Relaxed structures from a DFT study of Ni(CH2CHCH2)Cp adsorbed on Si-terminated NiSi2(111) precovered with 2.6 N(CH3)2 per nm²

They can include metastable forms and reference structures, such as a clean host or a free molecule. Learned potentials proposed many of the starting structures, and made any amorphous part.

A slab (C14H28N3Ni37Si72), relaxed in rev-vdW-DF2 with the first 54 atoms held:
154
Lattice="11.5344 0 0 -5.7672 9.9891 0 0 0 30" pbc="T T F"
Si 0 2.22 6
Si 3.845 2.22 6
Si 7.69 2.22 6
Si -1.922 5.55 6
Si 1.922 5.55 6
Si 5.767 5.55 6
Si -3.845 8.879 6
Si 0 8.879 6
Si 3.845 8.879 6
Ni 1.922 1.11 6.785
Ni 5.767 1.11 6.785
Ni 9.612 1.11 6.785
Ni 0 4.44 6.785
Ni 3.845 4.44 6.785
Ni 7.69 4.44 6.785
Ni -1.922 7.769 6.785
Ni 1.922 7.769 6.785
Ni 5.767 7.769 6.785
Si 0 0 7.57
Si 3.845 0 7.57
Si 7.69 0 7.57
Si -1.922 3.33 7.57
Si 1.922 3.33 7.57
Si 5.767 3.33 7.57
Si -3.845 6.659 7.57
Si 0 6.659 7.57
Si 3.845 6.659 7.57
Si 1.922 1.11 9.139
Si 5.767 1.11 9.139
Si 9.612 1.11 9.139
Si 0 4.44 9.139
Si 3.845 4.44 9.139
Si 7.69 4.44 9.139
Si -1.922 7.769 9.139
Si 1.922 7.769 9.139
Si 5.767 7.769 9.139
Ni 0 0 9.924
Ni 3.845 0 9.924
Ni 7.69 0 9.924
Ni -1.922 3.33 9.924
Ni 1.922 3.33 9.924
Ni 5.767 3.33 9.924
Ni -3.845 6.659 9.924
Ni 0 6.659 9.924
Ni 3.845 6.659 9.924
Si 0 2.22 10.709
Si 3.845 2.22 10.709
Si 7.69 2.22 10.709
Si -1.922 5.55 10.709
Si 1.922 5.55 10.709
Si 5.767 5.55 10.709
Si -3.845 8.879 10.709
Si 0 8.879 10.709
Si 3.845 8.879 10.709
Si -1.893 3.317 12.294
Si 1.943 3.318 12.284
Si 5.804 3.32 12.285
Si -3.804 6.639 12.295
Si 0.019 6.632 12.293
Si 3.873 6.636 12.288
Si -5.736 9.981 12.281
Si -1.891 9.979 12.274
Si 1.953 9.975 12.282
Ni 3.875 2.208 13.031
Ni 7.719 2.205 13.046
Ni 1.942 5.53 13.046
Ni -3.807 8.873 13.037
Ni 0.028 8.86 13.032
Ni 3.88 8.857 13.042
Ni 0.032 2.21 13.057
Ni -1.891 5.522 13.072
Ni 5.808 5.535 13.054
Si 5.798 1.095 13.836
Si 9.643 1.104 13.845
Si 3.876 4.433 13.825
Si -1.893 7.745 13.848
Si 1.946 7.747 13.829
Si 5.812 7.751 13.823
Si 1.957 1.105 13.86
Si 0.029 4.417 13.928
Si 7.725 4.414 13.915
Si 3.912 2.23 15.412
Si 3.897 8.831 15.445
Si -3.786 8.885 15.443
Si 0.033 8.854 15.435
Si 0.055 2.2 15.493
Si 7.754 2.198 15.477
Si 1.944 5.522 15.494
Si 5.856 5.532 15.503
Si -1.867 5.506 15.577
Ni 5.818 1.098 16.111
Ni 9.675 1.052 16.103
Ni 3.9 4.478 16.077
Ni -1.894 7.745 16.107
Ni 1.939 7.747 16.09
Ni 5.856 7.77 16.075
Ni 2.004 1.125 16.151
Ni 0.062 4.399 16.235
Ni 7.734 4.38 16.212
Si -1.865 9.944 16.841
Si 1.973 9.961 16.847
Si 3.9 6.668 16.899
Si -5.703 9.959 16.9
Si 2.091 3.327 17.018
Si 5.68 3.31 17.024
Si -3.781 6.604 17.044
Si 0.045 6.66 17.048
Si -1.868 3.266 17.064
Ni 3.853 3.665 18.552
H 4.668 1.251 18.819
N 9.67 2.891 18.779
N -3.86 6.742 18.784
C 4.088 6.814 18.808
N -0.054 6.896 18.773
H 0.964 8.747 18.813
H -3.297 8.777 18.785
H 7.588 2.567 18.86
H 1.714 5.381 18.872
H 0.226 3.049 19.026
H 5.141 7.08 18.973
H 7.104 4.748 19.116
H -1.149 5.123 19.133
H 3.483 7.695 19.096
C 8.502 2.317 19.42
C -3.772 8.033 19.443
C 0.314 8.127 19.448
H 8.569 1.21 19.476
H -0.457 1.457 19.476
C 4.184 1.908 19.545
C -0.641 2.553 19.485
C 2.48 4.992 19.544
H 2.089 1.107 19.609
C 3.702 5.619 19.615
C 7.333 5.656 19.688
C -0.719 5.973 19.676
H -4.77 8.422 19.732
H -0.577 8.73 19.714
C 2.877 1.68 20.095
H -1.533 6.49 20.21
H 6.451 5.915 20.3
H 5.953 2.971 20.447
H 2.156 4.336 20.352
H 8.165 5.435 20.383
H -0.011 5.592 20.437
H 0.863 7.896 20.381
H -3.162 7.961 20.362
C 4.894 2.728 20.489
H 8.402 2.703 20.451
H -0.709 2.876 20.541
H 4.35 5.381 20.463
C 2.818 2.289 21.364
C 4.044 2.936 21.606
H 1.951 2.301 22.025
H 4.292 3.52 22.492

A slab (C14H28N3Ni37Si72), relaxed in rev-vdW-DF2 with the first 54 atoms held:
154
Lattice="11.5344 0 0 -5.7672 9.9891 0 0 0 30" pbc="T T F"
Si 0 2.22 6
Si 3.845 2.22 6
Si 7.69 2.22 6
Si -1.922 5.55 6
Si 1.922 5.55 6
Si 5.767 5.55 6
Si -3.845 8.879 6
Si 0 8.879 6
Si 3.845 8.879 6
Ni 1.922 1.11 6.785
Ni 5.767 1.11 6.785
Ni 9.612 1.11 6.785
Ni 0 4.44 6.785
Ni 3.845 4.44 6.785
Ni 7.69 4.44 6.785
Ni -1.922 7.769 6.785
Ni 1.922 7.769 6.785
Ni 5.767 7.769 6.785
Si 0 0 7.57
Si 3.845 0 7.57
Si 7.69 0 7.57
Si -1.922 3.33 7.57
Si 1.922 3.33 7.57
Si 5.767 3.33 7.57
Si -3.845 6.659 7.57
Si 0 6.659 7.57
Si 3.845 6.659 7.57
Si 1.922 1.11 9.139
Si 5.767 1.11 9.139
Si 9.612 1.11 9.139
Si 0 4.44 9.139
Si 3.845 4.44 9.139
Si 7.69 4.44 9.139
Si -1.922 7.769 9.139
Si 1.922 7.769 9.139
Si 5.767 7.769 9.139
Ni 0 0 9.924
Ni 3.845 0 9.924
Ni 7.69 0 9.924
Ni -1.922 3.33 9.924
Ni 1.922 3.33 9.924
Ni 5.767 3.33 9.924
Ni -3.845 6.659 9.924
Ni 0 6.659 9.924
Ni 3.845 6.659 9.924
Si 0 2.22 10.709
Si 3.845 2.22 10.709
Si 7.69 2.22 10.709
Si -1.922 5.55 10.709
Si 1.922 5.55 10.709
Si 5.767 5.55 10.709
Si -3.845 8.879 10.709
Si 0 8.879 10.709
Si 3.845 8.879 10.709
Si -1.889 3.313 12.289
Si 1.944 3.305 12.286
Si 5.796 3.313 12.283
Si -3.811 6.643 12.289
Si 0.039 6.637 12.285
Si 3.872 6.639 12.287
Si -5.74 9.974 12.281
Si -1.891 9.972 12.271
Si 1.959 9.98 12.285
Ni 3.875 2.191 13.045
Ni 7.719 2.212 13.049
Ni -1.877 5.531 13.045
Ni 5.796 5.529 13.045
Ni -3.811 8.873 13.038
Ni 0.036 8.866 13.029
Ni 3.878 8.861 13.048
Ni 0.029 2.195 13.05
Ni 1.953 5.519 13.066
Si 3.881 4.41 13.827
Si -1.888 7.753 13.825
Si 1.956 7.751 13.834
Si 5.805 7.752 13.835
Si 1.949 1.101 13.875
Si 5.808 1.089 13.853
Si 9.641 1.096 13.864
Si 0.027 4.399 13.9
Si 7.737 4.432 13.861
Si 3.89 2.186 15.447
Si -3.792 8.873 15.435
Si 0.091 8.856 15.43
Si 0.041 2.189 15.5
Si 7.751 2.219 15.484
Si -1.873 5.527 15.487
Si 1.958 5.462 15.5
Si 5.81 5.544 15.472
Si 3.895 8.843 15.487
Ni 5.836 1.075 16.132
Ni 9.644 1.071 16.133
Ni 3.909 4.386 16.09
Ni 7.738 4.455 16.137
Ni 1.98 7.703 16.092
Ni -1.856 7.761 16.081
Ni 5.843 7.764 16.102
Ni 1.976 1.109 16.17
Ni 0.026 4.375 16.197
Si -1.872 9.944 16.828
Si 5.837 3.31 16.873
Si 0.037 6.646 16.855
Si 3.912 6.606 16.907
Si -5.733 9.973 16.899
Si -3.803 6.684 17.032
Si 1.987 9.962 17.021
Si 2.032 3.341 17.117
Si 9.596 3.309 17.055
H 1.42 5.767 18.605
N 9.457 3.193 18.792
H 5.241 5.902 18.807
C 4.238 6.369 18.774
N -3.619 6.844 18.773
H -0.141 9.327 18.765
N 1.918 9.799 18.763
H 4.565 1.493 18.851
H -1.941 5.555 18.862
H 0.002 2.946 18.989
H 7.489 3.916 19.043
H 6.434 8.327 19.022
H 9.735 0.154 19.091
H 1.92 0.976 19.213
H 4.383 7.383 19.195
Ni 2.823 3.652 19.309
C -2.404 6.375 19.424
C 0.741 9.253 19.418
C 8.209 3.249 19.542
C 1.923 5.419 19.511
H -1.663 7.195 19.524
C -4.228 7.913 19.546
C 3.931 1.913 19.627
H 7.733 2.257 19.644
C -0.907 2.943 19.607
C 3.076 9.802 19.636
C 3.298 5.626 19.681
H 0.883 8.184 19.678
H -3.508 8.737 19.724
C 2.525 1.642 19.824
H 3.27 8.792 20.045
H -0.964 1.972 20.135
H 0.525 9.81 20.349
H -0.787 3.737 20.372
H 1.268 5.311 20.381
H -2.639 6.007 20.44
H 8.678 0.484 20.501
H 6.982 7.533 20.534
C 4.336 2.823 20.627
H 8.406 3.649 20.552
H 5.332 3.248 20.74
H 3.67 5.595 20.713
C 2.104 2.336 20.995
H 1.101 2.339 21.413
C 3.205 3.076 21.475
H 3.189 3.766 22.317

A slab (C14H28N3Ni37Si72), relaxed in rev-vdW-DF2 with the first 54 atoms held:
154
Lattice="11.5344 0 0 -5.7672 9.9891 0 0 0 30" pbc="T T F"
Si 0 2.22 6
Si 3.845 2.22 6
Si 7.69 2.22 6
Si -1.922 5.55 6
Si 1.922 5.55 6
Si 5.767 5.55 6
Si -3.845 8.879 6
Si 0 8.879 6
Si 3.845 8.879 6
Ni 1.922 1.11 6.785
Ni 5.767 1.11 6.785
Ni 9.612 1.11 6.785
Ni 0 4.44 6.785
Ni 3.845 4.44 6.785
Ni 7.69 4.44 6.785
Ni -1.922 7.769 6.785
Ni 1.922 7.769 6.785
Ni 5.767 7.769 6.785
Si 0 0 7.57
Si 3.845 0 7.57
Si 7.69 0 7.57
Si -1.922 3.33 7.57
Si 1.922 3.33 7.57
Si 5.767 3.33 7.57
Si -3.845 6.659 7.57
Si 0 6.659 7.57
Si 3.845 6.659 7.57
Si 1.922 1.11 9.139
Si 5.767 1.11 9.139
Si 9.612 1.11 9.139
Si 0 4.44 9.139
Si 3.845 4.44 9.139
Si 7.69 4.44 9.139
Si -1.922 7.769 9.139
Si 1.922 7.769 9.139
Si 5.767 7.769 9.139
Ni 0 0 9.924
Ni 3.845 0 9.924
Ni 7.69 0 9.924
Ni -1.922 3.33 9.924
Ni 1.922 3.33 9.924
Ni 5.767 3.33 9.924
Ni -3.845 6.659 9.924
Ni 0 6.659 9.924
Ni 3.845 6.659 9.924
Si 0 2.22 10.709
Si 3.845 2.22 10.709
Si 7.69 2.22 10.709
Si -1.922 5.55 10.709
Si 1.922 5.55 10.709
Si 5.767 5.55 10.709
Si -3.845 8.879 10.709
Si 0 8.879 10.709
Si 3.845 8.879 10.709
Si -1.904 3.309 12.291
Si 1.951 3.316 12.285
Si 5.796 3.318 12.293
Si -3.814 6.632 12.283
Si 0.037 6.647 12.289
Si 3.884 6.633 12.291
Si -5.743 9.962 12.273
Si -1.89 9.982 12.281
Si 1.956 9.987 12.285
Ni 0.027 2.188 13.03
Ni 3.872 2.209 13.045
Ni -1.889 5.529 13.037
Ni -3.819 8.857 13.028
Ni 0.042 8.877 13.04
Ni 3.872 8.853 13.04
Ni 7.707 2.213 13.073
Ni 1.959 5.533 13.056
Ni 5.814 5.528 13.061
Si 1.96 1.086 13.846
Si 9.633 1.085 13.837
Si 0.028 4.41 13.819
Si -1.884 7.751 13.807
Si 5.787 1.109 13.9
Si 3.896 4.423 13.882
Si 7.728 4.425 13.924
Si 1.954 7.748 13.856
Si 5.795 7.743 13.864
Si 0.049 2.141 15.429
Si -3.77 8.832 15.41
Si 0.066 8.901 15.445
Si 3.897 2.214 15.474
Si 7.744 2.212 15.534
Si -1.846 5.507 15.468
Si 1.96 5.513 15.501
Si 5.852 5.51 15.55
Si 3.894 8.798 15.453
Ni 9.651 1.034 16.091
Ni 1.989 1.055 16.13
Ni 0.052 4.334 16.072
Ni -1.805 7.731 16.051
Ni 1.953 7.736 16.126
Ni 5.843 7.732 16.143
Ni 5.788 1.115 16.198
Ni 3.896 4.434 16.155
Ni 7.789 4.435 16.22
Si -5.729 9.951 16.849
Si 1.984 3.285 16.886
Si 0.034 6.573 16.924
Si 1.963 9.946 16.897
Si -1.821 3.256 17.038
Si 3.911 6.621 17.05
Si -3.685 6.756 17.027
Si -1.915 9.869 16.985
Si 5.849 3.338 17.088
Ni -2.47 8.164 18.515
H 0.174 8.966 18.625
N -1.704 2.949 18.767
N 5.766 3.41 18.829
H -0.986 5.373 18.798
C -0.261 6.207 18.782
N 3.83 6.779 18.793
H 4.408 8.812 18.803
H 4.381 1.821 18.928
H 7.829 2.264 18.912
H 0.355 3.38 18.989
H 1.497 0.031 19.08
H 3.186 4.806 19.148
H 7.361 4.764 19.097
H 0.675 5.787 19.195
H 6.567 7.424 19.263
C 8.793 2.17 19.43
C 3.858 8.089 19.425
C -0.491 8.65 19.434
H 9.064 1.095 19.464
H -0.111 1.72 19.459
C -0.436 2.781 19.46
C 4.914 2.516 19.594
C 6.48 4.388 19.638
C -0.764 7.323 19.64
H 2.834 8.483 19.589
C 3.295 5.761 19.68
C -4.14 7.884 19.802
C -3.837 9.295 19.767
H 5.849 5.252 19.903
H 2.31 6.063 20.083
H 4.16 3.07 20.185
H -0.693 9.389 20.209
H 5.519 1.913 20.301
H 4.37 8.029 20.402
H 8.668 2.519 20.47
H -0.54 3.099 20.514
H 6.824 3.918 20.576
H 3.959 5.615 20.552
H -1.213 7.029 20.593
C -3.19 9.62 20.987
C -3.636 7.385 21.055
H 2.933 0.624 21.265
H 7.844 6.348 21.384
C -3.067 8.449 21.765
H -2.574 8.378 22.735

A slab (C14H28N3Ni37Si72), relaxed in rev-vdW-DF2 with the first 54 atoms held:
154
Lattice="11.5344 0 0 -5.7672 9.9891 0 0 0 30" pbc="T T F"
Si 0 2.22 6
Si 3.845 2.22 6
Si 7.69 2.22 6
Si -1.922 5.55 6
Si 1.922 5.55 6
Si 5.767 5.55 6
Si -3.845 8.879 6
Si 0 8.879 6
Si 3.845 8.879 6
Ni 1.922 1.11 6.785
Ni 5.767 1.11 6.785
Ni 9.612 1.11 6.785
Ni 0 4.44 6.785
Ni 3.845 4.44 6.785
Ni 7.69 4.44 6.785
Ni -1.922 7.769 6.785
Ni 1.922 7.769 6.785
Ni 5.767 7.769 6.785
Si 0 0 7.57
Si 3.845 0 7.57
Si 7.69 0 7.57
Si -1.922 3.33 7.57
Si 1.922 3.33 7.57
Si 5.767 3.33 7.57
Si -3.845 6.659 7.57
Si 0 6.659 7.57
Si 3.845 6.659 7.57
Si 1.922 1.11 9.139
Si 5.767 1.11 9.139
Si 9.612 1.11 9.139
Si 0 4.44 9.139
Si 3.845 4.44 9.139
Si 7.69 4.44 9.139
Si -1.922 7.769 9.139
Si 1.922 7.769 9.139
Si 5.767 7.769 9.139
Ni 0 0 9.924
Ni 3.845 0 9.924
Ni 7.69 0 9.924
Ni -1.922 3.33 9.924
Ni 1.922 3.33 9.924
Ni 5.767 3.33 9.924
Ni -3.845 6.659 9.924
Ni 0 6.659 9.924
Ni 3.845 6.659 9.924
Si 0 2.22 10.709
Si 3.845 2.22 10.709
Si 7.69 2.22 10.709
Si -1.922 5.55 10.709
Si 1.922 5.55 10.709
Si 5.767 5.55 10.709
Si -3.845 8.879 10.709
Si 0 8.879 10.709
Si 3.845 8.879 10.709
Si -1.905 3.298 12.287
Si 1.957 3.304 12.281
Si 5.792 3.307 12.293
Si -3.822 6.648 12.283
Si 0.017 6.648 12.283
Si 3.86 6.65 12.273
Si -5.734 9.965 12.281
Si -1.884 9.974 12.297
Si 1.937 9.97 12.299
Ni 0.03 2.19 13.033
Ni -1.904 5.523 13.034
Ni 1.945 5.532 13.029
Ni 5.781 5.54 13.033
Ni 3.869 8.865 13.044
Ni 3.883 2.201 13.052
Ni 7.707 2.191 13.064
Ni -3.803 8.864 13.064
Ni 0.026 8.857 13.059
Si 0.02 4.411 13.815
Si 3.865 4.416 13.848
Si 7.698 4.419 13.813
Si 5.793 7.761 13.844
Si 1.965 1.101 13.877
Si 5.782 1.077 13.932
Si 9.636 1.09 13.854
Si -1.882 7.742 13.88
Si 1.946 7.755 13.865
Si 0.063 2.161 15.433
Si -1.92 5.487 15.435
Si 1.918 5.517 15.406
Si 5.765 5.533 15.438
Si 3.909 2.203 15.533
Si 7.721 2.172 15.546
Si -3.762 8.854 15.473
Si 3.868 8.856 15.455
Si 0.039 8.847 15.556
Ni 9.662 1.08 16.121
Ni -0.018 4.355 16.065
Ni 3.836 4.43 16.117
Ni 7.654 4.414 16.065
Ni 1.962 7.731 16.145
Ni 5.818 7.76 16.124
Ni 1.986 1.107 16.167
Ni 5.81 1.067 16.221
Ni -1.841 7.679 16.159
Si 9.601 3.325 16.931
Si -3.806 6.625 16.868
Si 3.88 6.633 16.86
Si -5.731 9.974 16.868
Si 5.798 3.321 17.038
Si 1.89 3.404 17.011
Si 0.1 6.479 17.005
Si -1.933 9.941 17.062
Si 1.96 9.946 17.09
Ni 0.615 4.748 18.524
H 0.054 2.037 18.643
H 3.803 8.441 18.692
N 5.633 3.547 18.765
C 9.372 3.695 18.801
H -2.607 4.704 18.836
N -2.106 9.689 18.781
N 2.231 9.853 18.818
H 6.804 5.294 18.923
H -0.253 8.711 18.932
H 1.832 0.698 19.028
H 4.479 1.797 19.039
H 8.592 3.011 19.187
H 3.047 5.452 19.231
H 6.476 1.214 19.326
H 1.158 7.31 19.281
C 0.114 2.787 19.437
C 3.4 9.199 19.38
C 4.62 2.789 19.488
H 3.642 3.302 19.488
C 5.996 4.773 19.455
H 5.146 5.478 19.543
H -1.64 7.763 19.542
C -1.209 8.782 19.467
C -0.93 3.653 19.646
H 4.208 9.928 19.598
C -3.3 9.967 19.555
H -3.893 9.046 19.736
C 7.303 0.677 19.799
C 1.094 6.376 19.836
C 2.187 5.439 19.899
H 0.871 2.629 20.205
H 7.986 1.418 20.259
H 3.128 8.685 20.32
H 2.743 0.401 20.54
H 4.936 2.651 20.539
H 6.345 4.537 20.477
H -1.005 9.149 20.489
H 6.911 0.045 20.616
H -0.964 4.208 20.587
C 2.111 4.777 21.148
C 0.36 6.238 21.071
H -0.536 6.794 21.341
H 2.794 4.008 21.505
C 0.987 5.267 21.854
H 0.649 4.916 22.828

A slab (C14H28N3Ni37Si72), relaxed in rev-vdW-DF2 with the first 54 atoms held:
154
Lattice="11.5344 0 0 -5.7672 9.9891 0 0 0 30" pbc="T T F"
Si 0 2.22 6
Si 3.845 2.22 6
Si 7.69 2.22 6
Si -1.922 5.55 6
Si 1.922 5.55 6
Si 5.767 5.55 6
Si -3.845 8.879 6
Si 0 8.879 6
Si 3.845 8.879 6
Ni 1.922 1.11 6.785
Ni 5.767 1.11 6.785
Ni 9.612 1.11 6.785
Ni 0 4.44 6.785
Ni 3.845 4.44 6.785
Ni 7.69 4.44 6.785
Ni -1.922 7.769 6.785
Ni 1.922 7.769 6.785
Ni 5.767 7.769 6.785
Si 0 0 7.57
Si 3.845 0 7.57
Si 7.69 0 7.57
Si -1.922 3.33 7.57
Si 1.922 3.33 7.57
Si 5.767 3.33 7.57
Si -3.845 6.659 7.57
Si 0 6.659 7.57
Si 3.845 6.659 7.57
Si 1.922 1.11 9.139
Si 5.767 1.11 9.139
Si 9.612 1.11 9.139
Si 0 4.44 9.139
Si 3.845 4.44 9.139
Si 7.69 4.44 9.139
Si -1.922 7.769 9.139
Si 1.922 7.769 9.139
Si 5.767 7.769 9.139
Ni 0 0 9.924
Ni 3.845 0 9.924
Ni 7.69 0 9.924
Ni -1.922 3.33 9.924
Ni 1.922 3.33 9.924
Ni 5.767 3.33 9.924
Ni -3.845 6.659 9.924
Ni 0 6.659 9.924
Ni 3.845 6.659 9.924
Si 0 2.22 10.709
Si 3.845 2.22 10.709
Si 7.69 2.22 10.709
Si -1.922 5.55 10.709
Si 1.922 5.55 10.709
Si 5.767 5.55 10.709
Si -3.845 8.879 10.709
Si 0 8.879 10.709
Si 3.845 8.879 10.709
Si -1.89 3.315 12.275
Si 1.953 3.311 12.277
Si 5.797 3.311 12.277
Si -3.816 6.637 12.284
Si 0.027 6.64 12.279
Si 3.874 6.639 12.287
Si -5.736 9.966 12.278
Si -1.894 9.968 12.28
Si 1.954 9.97 12.274
Ni 3.877 8.864 13.05
Ni 0.033 2.197 13.05
Ni 3.878 2.199 13.053
Ni 7.724 2.204 13.052
Ni -1.891 5.53 13.061
Ni 1.95 5.526 13.051
Ni 5.8 5.522 13.054
Ni -3.814 8.855 13.051
Ni 0.033 8.861 13.052
Si 5.799 1.089 13.845
Si 1.96 7.746 13.849
Si 1.963 1.083 13.855
Si 9.646 1.085 13.854
Si 0.031 4.417 13.857
Si 3.875 4.42 13.854
Si 7.725 4.426 13.864
Si 5.798 7.741 13.853
Si -1.89 7.752 13.855
Si 0.056 2.174 15.431
Si 7.749 2.202 15.433
Si 3.906 2.179 15.463
Si -1.869 5.532 15.473
Si 1.968 5.517 15.456
Si 5.813 5.511 15.485
Si -3.795 8.833 15.483
Si 3.895 8.839 15.46
Si 0.056 8.852 15.457
Ni 1.982 1.07 16.145
Ni 5.839 1.091 16.119
Ni 3.891 4.401 16.142
Ni -1.855 7.749 16.123
Ni 1.981 7.731 16.126
Ni 5.805 7.731 16.125
Ni 9.666 1.079 16.154
Ni 0.046 4.391 16.157
Ni 7.749 4.421 16.157
Si -1.881 3.289 16.881
Si 1.97 3.295 16.865
Si 5.823 3.3 16.91
Si 0.049 6.638 16.908
Si -5.709 9.935 16.889
Si 1.962 9.945 16.868
Si 3.899 6.586 17.022
Si -3.834 6.651 17.01
Si -1.881 9.953 17.011
N 4.069 0.082 18.747
N -3.714 6.695 18.747
H -2.327 5.109 18.849
N 3.852 6.636 18.764
H 3.965 8.745 18.814
H -0.383 8.423 18.882
H 2.827 1.77 19.007
H 6.366 8.184 19.041
H 0.21 1.868 19.129
H 3.836 4.555 19.076
C -2.638 5.996 19.422
C 3.65 7.9 19.448
C -0.648 9.336 19.436
H 8.468 0.667 19.529
C 3.683 1.274 19.487
H 4.521 2 19.554
H 7.683 3.244 19.604
C 3.66 5.485 19.632
H -1.746 6.638 19.567
C -4.343 7.704 19.582
H 0.267 9.949 19.553
H -0.19 4.286 19.66
H 2.587 8.055 19.724
H -3.621 8.491 19.877
H 2.632 5.455 20.046
C 0.235 1.694 20.211
C 8.474 1.309 20.406
C 8.069 2.665 20.441
H -2.977 5.652 20.413
H 4.253 7.932 20.375
H -0.992 9.044 20.446
H 0.513 0.68 20.51
H 3.392 0.999 20.517
H 4.369 5.526 20.481
H 6.789 7.235 20.5
C -0.162 4.005 20.719
Ni 10.095 2.474 20.935
C 0.453 2.782 21.102
H -0.207 4.834 21.429
C 8.899 0.93 21.738
C 8.296 3.138 21.782
H 3.504 9.938 22.025
H 0.883 2.636 22.098
H 8.107 4.149 22.138
C 8.74 2.047 22.591
H 8.982 2.092 23.65

A slab (C14H28N3Ni37Si72), relaxed in rev-vdW-DF2 with the first 54 atoms held:
154
Lattice="11.5344 0 0 -5.7672 9.9891 0 0 0 35" pbc="T T F"
Si 0 2.22 6
Si 3.845 2.22 6
Si 7.69 2.22 6
Si -1.922 5.55 6
Si 1.922 5.55 6
Si 5.767 5.55 6
Si -3.845 8.879 6
Si 0 8.879 6
Si 3.845 8.879 6
Ni 1.922 1.11 6.785
Ni 5.767 1.11 6.785
Ni 9.612 1.11 6.785
Ni 0 4.44 6.785
Ni 3.845 4.44 6.785
Ni 7.69 4.44 6.785
Ni -1.922 7.769 6.785
Ni 1.922 7.769 6.785
Ni 5.767 7.769 6.785
Si 0 0 7.57
Si 3.845 0 7.57
Si 7.69 0 7.57
Si -1.922 3.33 7.57
Si 1.922 3.33 7.57
Si 5.767 3.33 7.57
Si -3.845 6.659 7.57
Si 0 6.659 7.57
Si 3.845 6.659 7.57
Si 1.922 1.11 9.139
Si 5.767 1.11 9.139
Si 9.612 1.11 9.139
Si 0 4.44 9.139
Si 3.845 4.44 9.139
Si 7.69 4.44 9.139
Si -1.922 7.769 9.139
Si 1.922 7.769 9.139
Si 5.767 7.769 9.139
Ni 0 0 9.924
Ni 3.845 0 9.924
Ni 7.69 0 9.924
Ni -1.922 3.33 9.924
Ni 1.922 3.33 9.924
Ni 5.767 3.33 9.924
Ni -3.845 6.659 9.924
Ni 0 6.659 9.924
Ni 3.845 6.659 9.924
Si 0 2.22 10.709
Si 3.845 2.22 10.709
Si 7.69 2.22 10.709
Si -1.922 5.55 10.709
Si 1.922 5.55 10.709
Si 5.767 5.55 10.709
Si -3.845 8.879 10.709
Si 0 8.879 10.709
Si 3.845 8.879 10.709
Si -1.894 3.312 12.282
Si 1.948 3.308 12.278
Si 5.795 3.312 12.283
Si -3.811 6.641 12.278
Si 0.029 6.643 12.283
Si 3.873 6.643 12.278
Si -5.738 9.972 12.283
Si -1.893 9.972 12.275
Si 1.948 9.976 12.278
Ni 3.87 2.196 13.048
Ni 1.954 5.528 13.047
Ni 5.8 5.534 13.047
Ni -3.808 8.858 13.049
Ni 0.028 8.868 13.049
Ni 3.87 8.863 13.047
Ni 0.029 2.201 13.057
Ni 7.719 2.202 13.06
Ni -1.891 5.531 13.058
Si 5.799 7.757 13.85
Si 1.95 1.085 13.865
Si 5.796 1.097 13.869
Si 9.643 1.09 13.865
Si 0.033 4.421 13.863
Si 3.88 4.417 13.851
Si 7.72 4.421 13.863
Si -1.885 7.749 13.867
Si 1.948 7.748 13.851
Si 0.044 2.171 15.478
Si 3.883 2.179 15.458
Si 7.731 2.202 15.48
Si -1.852 5.521 15.479
Si 1.969 5.511 15.454
Si 5.828 5.519 15.454
Si -3.779 8.84 15.457
Si 0.05 8.867 15.458
Si 3.89 8.856 15.455
Ni 9.646 1.077 16.14
Ni 0.061 4.392 16.135
Ni 3.907 4.403 16.131
Ni 7.751 4.423 16.135
Ni 1.961 7.732 16.13
Ni 5.817 7.751 16.128
Ni 1.968 1.065 16.151
Ni 5.81 1.093 16.158
Ni -1.857 7.74 16.154
Si 3.892 6.63 16.847
Si -1.872 3.3 16.93
Si 1.986 3.302 16.906
Si -3.807 6.641 16.907
Si 1.966 9.945 16.914
Si -1.875 9.959 16.937
Si 5.79 3.297 17.019
Si 0.059 6.655 17.019
Si -5.697 9.937 17.018
N 11.489 0.003 18.76
N 5.911 3.389 18.761
N 0.062 6.498 18.756
H 6.979 1.586 19.004
H 1.016 1.811 18.985
H 4.759 5.142 18.957
H -2.036 6.447 18.965
H 2.146 6.687 19.006
H 4.773 8.122 18.974
C 0.248 1.217 19.503
C 6.864 2.567 19.489
H 7.866 3.044 19.544
C 5.56 4.601 19.482
H 1.482 5.112 19.54
C -1.132 6.086 19.478
C 1.284 6.204 19.489
C 4.853 9.088 19.495
H -0.652 1.855 19.631
H -1.202 4.979 19.56
H 6.428 5.287 19.587
H 3.829 9.502 19.617
H 0.631 0.956 20.506
H 6.506 2.405 20.522
H 5.199 4.345 20.494
H -1.117 6.506 20.498
H 1.196 6.581 20.522
H 5.27 8.906 20.502
H -2.546 7.694 23.135
C -1.608 7.149 23.205
C -0.308 7.711 23.241
H -0.065 8.769 23.186
C 0.657 6.634 23.328
H 1.738 6.751 23.342
H 0.369 4.415 23.436
H -2.271 5.014 23.405
C -0.056 5.413 23.376
C -1.461 5.738 23.361
Ni -0.541 6.603 25.023
H 0.553 8.586 26.469
C 0.334 7.519 26.555
H -2.253 5.321 26.658
C -1.23 5.7 26.658
C -0.997 7.094 26.82
H 1.178 6.894 26.861
H -1.818 7.806 26.936
H -0.465 4.98 26.966
